{"compound": "rock salt Al0.75Sc0.25N with Gd on 12.5% of the cation sites", "system": "stress-free, one quasi-random Al30Sc12Gd6N48 cell", "method": "r2SCAN+rVV10", "effective coordination number of Al": 5.3, "mean bond length of Al [Å]": 2.053, "effective coordination number of Sc": 5.6, "mean bond length of Sc [Å]": 2.183, "effective coordination number of Gd": 5.7, "mean bond length of Gd [Å]": 2.325}
{"compound": "P21/c ZrO2 with 12.5% of the cations replaced by Al, charge-balanced by O vacancies at 3.12% site concentration", "system": "stress-free, one quasi-random Zr28Al4O62 cell", "method": "r2SCAN+rVV10", "effective coordination number of Al": 5.3, "mean bond length of Al [Å]": 1.916, "effective coordination number of Zr": 6.5, "mean bond length of Zr [Å]": 2.128, "effective coordination number of O": 3.2, "mean bond length of O [Å]": 2.096}
{"compound": "lanthanum-doped wurtzite AlN (8.33% of cation sites)", "system": "(0001) film at -3% biaxial strain, one quasi-random Al44La4N48 cell", "method": "r2SCAN+rVV10", "effective coordination number of Al": 4.0, "mean bond length of Al [Å]": 1.878, "effective coordination number of La": 4.0, "mean bond length of La [Å]": 2.280, "effective coordination number of N": 3.7, "mean bond length of N [Å]": 1.881}
{"compound": "wurtzite AlN doped with 16.7% In on the cation sites, with the dopants aligned in continuous columns along the c axis", "system": "stress-free, Al40In8N48 cell", "method": "r2SCAN+rVV10", "effective coordination number of Al": 4.0, "mean bond length of Al [Å]": 1.897, "effective coordination number of In": 4.0, "mean bond length of In [Å]": 2.129, "effective coordination number of N": 3.8, "mean bond length of N [Å]": 1.915}
{"compound": "tetragonal (P42/nmc) ZrO2 co-doped with 6.25 at.% Al and 6.25 at.% Ta (cation basis)", "system": "stress-free, one quasi-random Zr28Al2Ta2O64 cell", "method": "r2SCAN+rVV10", "effective coordination number of Al": 4.0, "mean bond length of Al [Å]": 1.812, "effective coordination number of Zr": 6.3, "mean bond length of Zr [Å]": 2.134, "effective coordination number of Ta": 6.0, "mean bond length of Ta [Å]": 2.006}
{"compound": "HfO2 (polar orthorhombic, No. 29) doped with Al on 6.25% of cation sites and F on 3.12% of anion sites", "system": "stress-free, one quasi-random Hf30Al2O62F2 cell", "method": "r2SCAN+rVV10", "effective coordination number of Al": 5.1, "mean bond length of Al [Å]": 1.914, "effective coordination number of Hf": 6.6, "mean bond length of Hf [Å]": 2.124, "effective coordination number of O": 3.3, "mean bond length of O [Å]": 2.109}
{"compound": "wurtzite AlN with Ge on 18.8% of the cation sites and compensating vacancies on 6.25% of the cation sites", "system": "stress-free, one quasi-random Al36Ge9N48 cell", "method": "r2SCAN+rVV10", "effective coordination number of Al": 3.9, "mean bond length of Al [Å]": 1.885, "effective coordination number of Ge": 3.9, "mean bond length of Ge [Å]": 1.856, "effective coordination number of N": 3.7, "mean bond length of N [Å]": 1.880}
{"compound": "Al-doped antipolar orthorhombic Pbca Hf0.5Zr0.5O2 with 6.25% Al on the cation sites and 1.56% charge-compensating O vacancies on the O sites", "system": "clamped to the polar phase's (111) plane at +1% biaxial strain, in its own lowest orientation, one quasi-random Hf15Zr15Al2O63 cell", "method": "r2SCAN+rVV10", "effective coordination number of Al": 4.8, "mean bond length of Al [Å]": 1.906, "effective coordination number of Hf": 6.8, "mean bond length of Hf [Å]": 2.137, "effective coordination number of Zr": 6.6, "mean bond length of Zr [Å]": 2.146}
{"compound": "HfO2 (polar orthorhombic, Pca2_1) co-doped with Al on 12.5% and Ce on 6.25% of cation sites, with charge-compensating vacancies on 3.12% of the O sublattice", "system": "stress-free, one quasi-random Hf26Al4Ce2O62 cell", "method": "r2SCAN+rVV10", "effective coordination number of Al": 5.2, "mean bond length of Al [Å]": 1.915, "effective coordination number of Hf": 6.5, "mean bond length of Hf [Å]": 2.118, "effective coordination number of Ce": 6.6, "mean bond length of Ce [Å]": 2.271}
{"compound": "planar-constrained hexagonal h-AlN with 8.33% of the cations replaced by Cr", "system": "stress-free, one quasi-random Al44Cr4N48 cell", "method": "r2SCAN+rVV10", "effective coordination number of Al": 4.7, "mean bond length of Al [Å]": 1.948, "effective coordination number of Cr": 4.9, "mean bond length of Cr [Å]": 2.013, "effective coordination number of N": 4.8, "mean bond length of N [Å]": 1.953}
{"compound": "anatase TiO2 co-doped with 2 Al and 1 Mo on Ti sites per 8 formula units", "system": "lowest arrangement found, stress-free, space group Cm", "method": "r2SCAN+rVV10", "remark": "not checked against measurements", "effective coordination number of Al": 5.9, "largest displacement of Al from its ideal site [Å]": 0.05, "mean bond length of Mo [Å]": 1.903, "shortest bond of Mo [Å]": 1.878, "effective coordination number of Mo": 5.9, "largest displacement of Mo from its ideal site [Å]": 0.07}
{"compound": "wurtzite AlN with Zn on 18.8% of the cation sites and compensating vacancies on 6.25% of the N sites", "system": "stress-free, one quasi-random Al39Zn9N45 cell", "method": "r2SCAN+rVV10", "effective coordination number of Al": 3.9, "mean bond length of Al [Å]": 1.883, "effective coordination number of Zn": 3.2, "mean bond length of Zn [Å]": 1.969, "effective coordination number of N": 4.0, "mean bond length of N [Å]": 1.895}
{"compound": "(Al,Sc):ZrO2, tetragonal P42/nmc, 6.25% Al plus 6.25% Sc cation-site substitution with compensating vacancies on 3.12% of O sites", "system": "stress-free, one quasi-random Zr28Al2Sc2O62 cell", "method": "r2SCAN+rVV10", "remark": "the tetragonal cell is distorted, and is tetragonal only on average", "effective coordination number of Al": 4.0, "mean bond length of Al [Å]": 1.801, "effective coordination number of Zr": 6.6, "mean bond length of Zr [Å]": 2.146, "effective coordination number of Sc": 6.0, "mean bond length of Sc [Å]": 2.142}
{"compound": "lanthanum-doped wurtzite Al0.67Sc0.33N (16.7% of cation sites)", "system": "(0001) film at +2% biaxial strain, one quasi-random Al24Sc16La8N48 cell", "method": "r2SCAN+rVV10", "effective coordination number of Al": 3.9, "mean bond length of Al [Å]": 1.933, "effective coordination number of Sc": 4.1, "mean bond length of Sc [Å]": 2.129, "effective coordination number of La": 4.3, "mean bond length of La [Å]": 2.393}
{"compound": "planar-constrained hexagonal h-AlN with 8.33% of the cations replaced by B", "system": "clamped to the wurtzite phase's (0001) plane at +1% biaxial strain, one quasi-random Al44B4N48 cell", "method": "r2SCAN+rVV10", "effective coordination number of Al": 3.6, "mean bond length of Al [Å]": 1.842, "effective coordination number of B": 3.0, "mean bond length of B [Å]": 1.502, "effective coordination number of N": 3.1, "mean bond length of N [Å]": 1.768}
{"compound": "wurtzite AlN co-doped with Ca (25% of cation sites) and Ta (12.5% of cation sites)", "system": "stress-free, one quasi-random Al30Ca12Ta6N48 cell", "method": "r2SCAN+rVV10", "effective coordination number of Al": 3.8, "mean bond length of Al [Å]": 1.908, "effective coordination number of Ta": 4.0, "mean bond length of Ta [Å]": 1.965, "effective coordination number of Ca": 3.9, "mean bond length of Ca [Å]": 2.270}
{"compound": "sphalerite-type Al0.75Sc0.25N with Hf occupying 6.25% of the cation sublattice and compensating vacancies occupying 2.08% of it", "system": "stress-free, one quasi-random Al32Sc12Hf3N48 cell", "method": "r2SCAN+rVV10", "effective coordination number of Al": 4.0, "mean bond length of Al [Å]": 1.910, "effective coordination number of Sc": 3.9, "mean bond length of Sc [Å]": 2.067, "effective coordination number of Hf": 3.9, "mean bond length of Hf [Å]": 2.028}
{"compound": "wurtzite AlN co-doped with Ca (4.17% of cation sites) and Zr (4.17% of cation sites)", "system": "stress-free, one quasi-random Al44Ca2Zr2N48 cell", "method": "r2SCAN+rVV10", "effective coordination number of Al": 4.0, "mean bond length of Al [Å]": 1.896, "effective coordination number of Ca": 4.0, "mean bond length of Ca [Å]": 2.232, "effective coordination number of Zr": 4.0, "mean bond length of Zr [Å]": 2.055}
{"compound": "Al0.67Sc0.33N:Ca,O (rock salt, Ca cation fraction 8.33%, O anion fraction 8.33%)", "system": "stress-free, one quasi-random Al28Sc16Ca4N44O4 cell", "method": "r2SCAN+rVV10", "effective coordination number of Al": 5.5, "mean bond length of Al [Å]": 2.059, "effective coordination number of Sc": 5.8, "mean bond length of Sc [Å]": 2.178, "effective coordination number of Ca": 5.8, "mean bond length of Ca [Å]": 2.284}
{"compound": "scandium-doped wurtzite AlN (8.33% of cation sites)", "system": "(0001) film at -1% biaxial strain, one quasi-random Al44Sc4N48 cell", "method": "r2SCAN+rVV10", "effective coordination number of Al": 4.0, "mean bond length of Al [Å]": 1.885, "effective coordination number of Sc": 4.0, "mean bond length of Sc [Å]": 2.044, "effective coordination number of N": 3.9, "mean bond length of N [Å]": 1.893}
{"compound": "wurtzite AlN with Mg on 12.5% of the cation sites and Zr on 12.5% of the cation sites, with the dopants confined to every second basal plane", "system": "stress-free, Al36Mg6Zr6N48 cell", "method": "r2SCAN+rVV10", "effective coordination number of Al": 3.9, "mean bond length of Al [Å]": 1.905, "effective coordination number of Mg": 3.9, "mean bond length of Mg [Å]": 2.026, "effective coordination number of Zr": 3.9, "mean bond length of Zr [Å]": 2.046}
{"compound": "Ca/Ti co-substituted AlN in the layered hexagonal phase, kept flat, with cation-site fractions of 12.5% and 12.5%, respectively", "system": "stress-free, one quasi-random Al36Ca6Ti6N48 cell", "method": "r2SCAN+rVV10", "effective coordination number of Al": 4.4, "mean bond length of Al [Å]": 1.958, "effective coordination number of Ti": 4.6, "mean bond length of Ti [Å]": 1.992, "effective coordination number of Ca": 4.9, "mean bond length of Ca [Å]": 2.234}
{"compound": "monoclinic (P21/c) HfO2 with Al on 6.25% of the cation sites and compensating vacancies on 1.56% of the O sites", "system": "clamped to the polar phase's (111) plane at +3% biaxial strain, in its own lowest orientation, one quasi-random Hf30Al2O63 cell", "method": "r2SCAN+rVV10", "effective coordination number of Al": 5.0, "mean bond length of Al [Å]": 1.920, "effective coordination number of Hf": 6.6, "mean bond length of Hf [Å]": 2.121, "effective coordination number of O": 3.3, "mean bond length of O [Å]": 2.107}
{"compound": "Mg-Hf codoped zincblende AlN with 8.33% and 8.33% of the cations replaced, respectively", "system": "stress-free, one quasi-random Al40Mg4Hf4N48 cell", "method": "r2SCAN+rVV10", "effective coordination number of Al": 4.0, "mean bond length of Al [Å]": 1.898, "effective coordination number of Hf": 4.0, "mean bond length of Hf [Å]": 2.029, "effective coordination number of Mg": 4.0, "mean bond length of Mg [Å]": 2.052}